{"compound": "amorphous Ga-Zn oxide (Ga:Zn = 5:1)", "system": "Ga atom (bonded to 5 O; to 4 O without the defect; 2.61 Å from the defect) at interstitial H (charge -1; as a hydroxyl; nearest metals Ga at 2.3 Å, Ga at 2.4 Å, Ga at 2.6 Å, Zn at 2.7 Å and Ga at 3.1 Å)", "method": "r²SCAN", "remark": "such values missed their lab check; a learned potential made the glass; metals trap two of the electrons", "C_Q(⁷¹Ga) [MHz]": -21.7, "η (EFG)": 0.58}
{"compound": "In-Ga-O in the amorphous phase (In:Ga at. ratio 1:5)", "system": "Ga atom (bonded to 5 O; 3.79 Å from the defect) at an O vacancy holding one H (charge -1; as H on metal; the missing O was bonded to 1 In and 2 Ga; nearest metals Ga at 1.6 Å, Ga at 2.0 Å, In at 2.2 Å, Ga at 3.3 Å and Ga at 3.3 Å)", "method": "LAK on r2SCAN geometries", "remark": "such values missed their lab check; a learned potential made the glass; metals trap two of the electrons, and in HSE06 such forms are almost never as stable as charge +1", "C_Q(⁷¹Ga) [MHz]": 16.8}
{"compound": "amorphous Ga-Zn oxide (Ga:Zn = 2:1)", "system": "Ga atom (bonded to 4 O at 1.80 to 1.92 Å), defect-free, quenched sample 8", "method": "r2SCAN with semicore states", "remark": "such values missed their lab check; a learned potential made the glass", "C_Q(⁷¹Ga) [MHz]": 32.1}
{"compound": "amorphous Ga2O3", "system": "Ga atom (bonded to 4 O at 1.82 to 1.89 Å), defect-free, quenched sample 6", "method": "r2SCAN with semicore states", "remark": "such values missed their lab check; a learned potential made the glass", "C_Q(⁷¹Ga) [MHz]": 16.3}